DFT results

Within optB88-vdW, germanium(IV) sulfide (GeS₂) [No. 137] (remark: doubtful: it includes the strain energy of another functional's geometry) is found to have an energy relative to the I-42d structure of 20.48 meV/atom.
Cd₂HgSSe₂ [No. 156] was studied in Stillinger-Weber (force field), where its shear modulus (Hill average) equals 29.26 GPa, its Young's modulus (Hill average) equals 74.76 GPa, its elastic constant C11 equals 97.52 GPa, its elastic constant C12 equals 35.87 GPa, its elastic constant C13 equals 33.77 GPa and its elastic constant C33 equals 102.4 GPa.
Within DFT-HSE06, Cs₄TlI₄Cl [No. 79] (uniaxial strain ∥ [100]: +0.8%) is found to have a calculated smallest direct gap of 4.691 eV, an energy relative to the unstrained cell of 0.162 meV/atom and a uniaxial stress, positive in tension of 0.118 GPa.
Cd₄SSe₃ [No. 6] ((001) biaxial strain, ε = -0.8%) was studied in DFT-r2SCAN (remark: without LO-TO splitting), where its highest zone-center phonon frequency equals 265 cm-1.
CrTiSi3C5 [P3m1] (+1% biaxial strain in the (0001) plane, other dimensions held) was studied in DFT (LDA), where its largest spin moment on one atom equals 1.804 μB, its energy relative to the unstrained cell equals 3.390 meV/atom and its mean in-plane stress, positive in tension equals 5.022 GPa.
Within DFT-PBEsol, Fr₂MnI₂Cl₄ [No. 139] ((001) biaxial strain, ε = +0.5%) (remark: without LO-TO splitting) is found to have a highest zone-center phonon frequency of 339 cm-1.
Within HSE06+D3(BJ), W₃MoS₅Se₃ [No. 156] (uniaxial strain ∥ [11-20]: -0.8%) is found to have a lowest optical phonon at the zone centre (negative if imaginary) of 22.75 cm⁻¹.
Y2TiInN [P4/mmm] was studied in PBEsol+DMFT, where its calculated band gap equals 0.0 eV.